First-principles data

According to DFT (PBEsol), NaCrS2 (P-3m1) has a bulk elastic modulus of 65 GPa. According to PET-OMat-S (machine-learned potential), TaGeSb (P4/nmm) has a bulk elastic modulus of 127 GPa.